compound	symmetry	case	functional	remark	E_form [eV]
IrAgBi2O8	P2/m	neutral Ir-on-Bi antisite, 24-atom cell, from the pure elements	vdW-DF2	-	0.8
Zr3Ni4Sb2As2	Fmm2	neutral Ni antisite on the Zr site (10-fold site), 33-atom cell, from the pure elements	HSE06	doubtful: it includes the strain energy of another functional's geometry	3.8
Hf4Ti2Al3C3	C2/c	neutral Al antisite on the Ti site, 24-atom cell, from the pure elements	TPSS	doubtful: it includes the strain energy of another functional's geometry	2.1
Sn4Ge4SSe7	Pm	neutral Sn vacancy (site 3 of 3), 32-atom cell, from the pure elements	PET-MAD-S 1.6 (machine-learned potential)	doubtful: it includes the strain energy of another functional's geometry	1.5
Zr3NiAuCuAl3	P3	neutral B interstitial, 27-atom cell, from the pure elements	MACE-MPA-0 (machine-learned potential)	-	0.7
Ca2ZnNSb	P4/mmm	neutral Zn-on-Ca antisite, 30-atom cell, from the pure elements	MACE-MPA-0 (machine-learned potential)	-	2.8
Sn4GeSi3	R3m	neutral Si vacancy (next to 4 Si), 32-atom cell, from the pure elements	PBEsol	-	1.5
Ti5Sn4	P63/mcm	neutral Ti vacancy (7-fold site), 36-atom cell, Ti-rich	optPBE-vdW	doubtful: it includes the strain energy of another functional's geometry	1.1